Calculated properties

CaYRhPd [F-43m, cubic], neutral palladium antisite on the calcium site (Pd(Ca)), periodic cell with 32 atoms
functional: HSE06
density of electronic states g(E) within roughly 0.4 eV on either side of the Fermi level: 0.365 states/eV per atom

double perovskite Ba2YOsO6, hafnium substituting for yttrium (Hf(Y)), 1/4 substitution
functional: mBEEF
remark: not the ground state; doubtful: it includes the strain energy of another functional's geometry
energy of substitution: 0.08 eV

Ti4CrGa3 [I4/mmm], (100) surface, 10.7 Å film
functional: r2SCAN
density of electronic states g(E) within roughly 0.2 eV on either side of the Fermi level: 0.751 states/eV per atom

BaAu2In [R-3m, rhombohedral], neutral indium interstitial (In(i)), 32-atom supercell, referenced to the pure elements
functional: MS1
remark: doubtful: it includes the strain energy of another functional's geometry
ΔEf: 0.71 eV

IrPtPd4Ge8 [P-1, triclinic]
functional: PET-OMat-S (machine-learned potential)
B0: 114 GPa

Nb2VW(1 1 0) slab [Fm-3m, cubic], t_film = 9.0 Å
functional: HSE12s+SOC
WF: 4.70 eV

MgCd3HgO5 [Cm, monoclinic]
functional: MACE-MPA-0 (machine-learned potential)
θD from elastic constants: 303.5 K

V2MoO6 [P42/mnm], (100) surface, 9.3 Å film
functional: r2SCAN+rVV10
density of electronic states g(E) within roughly 0.2 eV on either side of the Fermi level: 0.255 states/eV per atom
near-EF spin polarization: 99.93 %
maximum local spin moment: 1.212 μ_B

Sc2Pd2Ge [C2/c], Cu substituting for Pd, 1 in 12
functional: r2SCAN
energy of substitution: 1.01 eV

Rh4CoNi5(1 0 0) slab [C2/m, monoclinic], t_film = 12.8 Å
functional: HSE06
maximum local spin moment: 2.372 μ_B

Nb3Ru4In [R-3m, rhombohedral], zirconium substituting for niobium (Zr(Nb)) (8-fold site), 1/12 substitution
functional: r2SCAN
density of electronic states g(E) within roughly 0.4 eV on either side of the Fermi level: 0.934 states/eV per atom

HfPt2O6 [P-31m, trigonal], neutral platinum monovacancy (V(Pt)), 27-atom supercell, referenced to the pure elements
functional: OFR2
remark: doubtful: it includes the strain energy of another functional's geometry
ΔEf: 4.28 eV